Computed values

Q: What does rev-vdW-DF2 give for tantalum tungsten selenide (TaWSe<sub>4</sub>) (P-6m2) (uniaxially strained by +1.5% along [11-20], zero transverse strain)?
A: The mean density of states in a window of roughly ±0.2 eV centred on E<sub>F</sub> is 0.420 states/eV per atom.

Task: estimate the PET-OMat-S (machine-learned potential) result for HfGe<sub>2</sub>Si<sub>3</sub>N<sub>8</sub> (Cm) (uniaxially strained by +2.4% along [001]).
Answer: cell volume per atom 10.1 Å³ per atom

Q: What does DFT-PBEsol give for PrFeS3 (Pm-3m)?
A: The formation energy per atom is -1.01 eV/atom.

Q: What does EAM (force field) give for the Mo-Ag compound Mo<sub>3</sub>Ag (P2/m) (uniaxially strained by -1.5% along [100])?
A: The ΔE vs. the undeformed cell is 2.832 meV per atom and the tension-positive uniaxial stress is -3.650 GPa.

Q: What does r²SCAN+rVV10 give for the Hf-Zr-Ga compound HfZr<sub>2</sub>Ga (Fm-3m) (remark: doubtful: it includes the strain energy of another functional's geometry)?
A: The formation energy per atom is -0.11 eV/atom.

Q: What does DFT-PBE give for barium calcium magnesium oxide (BaCaMg<sub>2</sub>O<sub>4</sub>) (P4/mmm)?
A: The formation energy per atom is -2.40 eV/atom.

Task: estimate the DFT (LDA) result for hafnium tin oxide (HfSnO<sub>4</sub>) (I4<sub>1</sub>md) (under an applied pressure of 15 GPa).
Answer: cell volume per atom 11.3 Å³ per atom

Task: estimate the DFT-PBEsol result for HfNbCN (P4/mmm).
Answer: cell volume per atom 11.2 Å³ per atom